{"formula": "bare Cu(111) slab", "case": "Cl atom (in ClZn; bonded to Zn) of reacted ZnCl2 (split into ClZn (on Cu) and Cl (on Cu)), coverage 1.14 per nm²", "xc": "r2SCAN+rVV10", "remark": "other products may be lower", "length of the Cl–Zn bond [Å]": 2.10, "height z (z = 0 at the top heavy atom of the adsorbate-free surface) [Å]": 4.1}
{"formula": "an α-In2Se3-type monolayer of Ga2Se3", "case": "at +2% biaxial strain, uniform polarization reversal at fixed lattice", "xc": "DFT-PBEsol", "remark": "not checked against measurements", "switching barrier [meV per 5-atom cell]": 58.82}
{"formula": "Ru (ruthenium metal)", "sg": "#225", "case": "Al substituting for Ru at an intrinsic stacking fault (ISF) on (111)", "xc": "r2SCAN (VASP)", "remark": "this method missed its lab check; the reference site may not be converged", "change in fault energy per 1% of sites, estimated for a dilute random solid solution [mJ/m²]": 13.4}
{"formula": "wurtzite aluminium nitride", "case": "Ga(Al)-O(N) pair, in its lowest form at each charge", "xc": "DFT-HSE06", "remark": "not checked against measurements", "charge-state +1 relaxation volume, Fermi level pinned to the valence band edge [Å3]": 1.3, "relaxation volume in charge state +1 with the Fermi level at the conduction band minimum [Å3]": 8.3, "gradient of formation energy against tensile biaxial strain, (001) plane, charge +1, p-type limit (EF at VBM) [meV/%]": 79, "minimum ∂E_form/∂ε over orientations, uniaxial tension along [100] with lateral relaxation, charge state +1, Fermi level at Ev [meV/%]": 26, "maximum strain derivative of the defect formation energy over orientations, uniaxial tension along [100], charge state +1, Fermi level at the VBM [meV/%]": 31}
{"formula": "gas-phase reaction GeH3(NHMe) → GeH2 + MeNH2", "xc": "ωB97M-V//PBE0-D3(BJ)", "remark": "not checked against measurements", "single-step barrier height in enthalpy at 298 K [kJ/mol]": 227.2, "activation Gibbs energy ΔG‡ at 298 K and 1 bar for a single step [kJ/mol]": 228, "activation Gibbs energy ΔG‡ at 500 K and 1 bar for a single step [kJ/mol]": 228, "activation Gibbs energy ΔG‡ at 700 K and 1 bar for a single step [kJ/mol]": 229}
{"formula": "gas-phase electron-impact dissociative ionization GeHI + e⁻ → I⁺ + GeH + 2e⁻", "xc": "CCSD(T)//ωB97X-D3(BJ)", "remark": "not checked against measurements", "thermodynamic energy threshold E_thr at 0 K [eV]": 12.99}
{"formula": "amorphous In-Ga-Zn-O (In:Ga:Zn = 4:2:3)", "case": "O atom (bonded to 4 In; 3.42 Å from the defect) at interstitial H (charge -1; as a hydroxyl; nearest metals In at 2.6 Å, In at 2.7 Å, In at 3.0 Å, Zn at 3.0 Å and In at 3.2 Å)", "xc": "LAK on r2SCAN geometries", "remark": "such values missed their lab check; a learned potential made the glass; metals trap two of the electrons, and in HSE06 such forms are almost never as stable as charge +1", "C_Q(¹⁷O) [MHz]": 2.12}
{"formula": "a shorted capacitor of polar (Pca21) Hf0.5Zr0.5O2 (111) between Pd(111) electrodes", "case": "6 cation planes thick, ordered alloy, fcc Pd strained to fit the film, abrupt single-domain model, polarization counted from cubic fluorite, at the interface that the polarization points away from", "xc": "r2SCAN+rVV10", "remark": "not checked against measurements", "N_contacts/A for Zr(film)–Pd(electrode) [per nm²]": 13.3, "minimum Zr(film)–Pd(electrode) interatomic distance d_min [Å]": 3.06, "average Zr(film)–Pd(electrode) bond length [Å]": 3.42}
{"formula": "AlMe3 adsorbed on fluorinated bixbyite Y2O3(111), with 3.1 bridging F per nm²", "case": "coverage 0.52 per nm², intact", "xc": "ωB97M-V//r2SCAN+rVV10", "remark": "not checked against measurements", "adsorption energy relative to ½ Al2Me6 [eV]": -2.08}
{"formula": "amorphous InGaZnO4 with 6.9 OH per nm²", "case": "Ta atom (bonded to 5 Cl, and to O of the surface) of intact adsorbed TaCl5, coverage 0.86 per nm²", "xc": "PBEsol ΔSCF on r2SCAN+rVV10 geometries", "remark": "not checked against measurements; one small patch, and a learned potential made the glass; the surface is metastable, as it has a lower form; at best metastable, as a reacted form is lower; a bond of the surface opens; less sure, as electrons probably drifted into a level that the hole pulls down; less sure for a transition metal in a compound", "Ta 4f7/2 XPS peak shift in binding energy, referenced to Ta with 5 bonded Cl neighbours in TaCl5 vapour [eV]": -2.52}
{"formula": "monolayer H-MoTe2 on a polar monolayer of α-In2Se3-type Ga2S3", "case": "1×1 on 1×1 cells, the polar layer strained to fit, the polar layer's dipole towards H-MoTe2, which lies on its fourfold side", "xc": "HSE06 on r2SCAN+rVV10 geometries", "remark": "not checked against measurements", "valence band offset (H-MoTe2's edge minus the polar layer's) [eV]": 0.510, "valence band edge of H-MoTe2 relative to the vacuum below the polar layer [eV]": -6.884, "conduction band edge of H-MoTe2 relative to the vacuum below the polar layer [eV]": -5.357}
{"formula": "the gas-phase dissociative electron attachment e⁻ + SiFClI2 → SiFClI + I⁻", "xc": "r2SCAN-D4//ωB97X-D3(BJ)", "remark": "not checked against measurements", "thermodynamic energy threshold E_thr at 0 K [eV]": -0.03}
{"formula": "aqueous reaction with reactants H2O2 and Ge(OH)3(SiH3) and products H2O and Ge(OH)3(OSiH3)", "case": "undissociated molecules at 1 mol/L in pure water, no explicit solvent", "xc": "ωB97M-V/SMD//B3LYP-D4", "remark": "checked against only a few measurements", "G(products) − G(reactants) at 25 °C [kJ/mol]": -444.8, "electronic energy change of the reaction [kJ/mol]": -458.2}
{"formula": "non-crystalline Si3N4 with 4.3 surface NH2 and 4.3 surface NH per square nanometer", "case": "1,3-diisopropylimidazol-2-ylidene adsorbed, 2.33 nm² cell", "xc": "r2SCAN+rVV10", "remark": "one patch of a glass that a learned potential made; the slab has a lower form", "Δμz of the cell on adsorption, with z along the outward normal and positive meaning positive end outward [e Å]": 0.31, "zero-point vibrational energy correction to E_ads [eV]": 0.03, "entropy change upon adsorption within the harmonic approximation, T = 250 °C, p = 1 bar [J/(mol K)]": -182}
{"formula": "amorphous WO3 with 4.1 OH per nm² (a model of tungsten's native oxide)", "case": "bis(ethylcyclopentadienyl)ruthenium adsorbed on a full inhibitor layer of acetic acid (bound by AcOH + OH* → C2H3O2* + H2O; 3.4 per nm²), 1.46 nm² cell, gas at 10 Pa", "xc": "transition-state theory on rev-vdW-DF2//r2SCAN+rVV10", "remark": "not checked against measurements; may be too low, as electrons probably enter the slab's coarsely sampled conduction band; one patch of a glass that a learned potential made; with estimated vibrations", "log10 of the equilibrium site occupancy (fraction of sites) by the intact molecule at 250 °C, neglecting reactions": -7.6}
{"formula": "interstitial In in a-SiOₓ with stoichiometry parameter x = 1.5", "case": "charge +3, Fermi level at mid-gap, mean over cells' lowest sites", "xc": "r2SCAN+rVV10 on r2SCAN geometries", "remark": "not checked against measurements; the glass is a bond-switching model; charge or spin leaves the guest in some cells", "E_sol (ref. bulk In) [eV]": 5.93, "solution energy referenced to the isolated In atom [eV]": 3.29}